Q: What does LDA give for Bi substituting for Se (site 3 of 3) in MoWSSe₃ (space group P2/m, no. 10) (1 in every 12 substituted) (remark: doubtful: the moment doesn't fit the electron count, so bands are partly filled on this k-mesh)?
A: The net spin moment of the cell is 0.710 μB and the largest spin moment on one atom is 0.092 μB.